Compound & Case & Method & Remark & Transition-state level, with the zero of energy at the separated reactants [eV] & E_TS − E_IS, with the adsorbed state as initial state (IS) [eV] & ΔE‡ shift of the TS level by the inhibitor (inhibited − uninhibited, best site on each) [eV] & Adsorbed-product state energy with respect to the isolated reactants [eV] & ΔE, separated reactants → separated products [eV] \\
\hline
amorphous SiO2 film surface with an areal OH density of 4.1/nm² & reaction O-H* + Ti(NMe2)4 → O-Ti(NMe2)3* + HNMe2 (Ti(NMe2)4 = tetrakis(dimethylamido)titanium) at a full inhibitor layer of bis(dimethylamino)dimethylsilane (bound by SiMe2(NMe2)2 + H* → SiC4H12N* + C2H7N; 2.1 per nm²), less one molecule per cell,, 1.45 nm² cell & optB88-vdW//r2SCAN+rVV10 & not checked against measurements; one patch of a glass that a learned potential made; the reference layer relaxed to a lower form; the slab has a lower form & -0.98 & 0.04 & 0.66 & -1.79 & -1.44 \\